First-principles data

According to r2SCAN + spin-orbit coupling, p-type carriers in magnesium dititanate (MgTi2O5) (C2/c, #15) has a S (900 K, doping 1e+18 cm⁻³) of 838 μV K⁻¹, a S (900 K, doping 1e+19 cm⁻³) of 640 μV K⁻¹, a S (900 K, doping 1e+20 cm⁻³) of 442 μV K⁻¹ and a S (900 K, doping 1e+21 cm⁻³) of 245 μV K⁻¹.
At the r2SCAN + spin-orbit coupling level, negative charge carriers (e⁻) in rhenium dioxytrifluoride (ReO2F3) (P2_1/c, #14) (remark: The electrons are so heavy that they may hop rather than move in bands, which the calculation assumes) shows a S (900 K, doping 1e+18 cm⁻³) of -878 μV K⁻¹, a S (900 K, doping 1e+19 cm⁻³) of -679 μV K⁻¹, a S (900 K, doping 1e+20 cm⁻³) of -481 μV K⁻¹ and a S (900 K, doping 1e+21 cm⁻³) of -282 μV K⁻¹.
At the r2SCAN + spin-orbit coupling level, electrons in 3C-SiC (F-43m) shows a S (900 K, doping 1e+18 cm⁻³) of -585 μV K⁻¹, a S (900 K, doping 1e+19 cm⁻³) of -387 μV K⁻¹, a S (900 K, doping 1e+20 cm⁻³) of -198 μV K⁻¹ and a S (900 K, doping 1e+21 cm⁻³) of -62 μV K⁻¹.
At the r2SCAN + spin-orbit coupling level, p-type carriers in indium trinitrate (In(NO3)3) (Cc, #9) (remark: The holes are so heavy that they may hop rather than move in bands, which the calculation assumes) shows a S (900 K, doping 1e+18 cm⁻³) of 773 μV K⁻¹, a S (900 K, doping 1e+19 cm⁻³) of 575 μV K⁻¹, a S (900 K, doping 1e+20 cm⁻³) of 376 μV K⁻¹ and a S (900 K, doping 1e+21 cm⁻³) of 171 μV K⁻¹.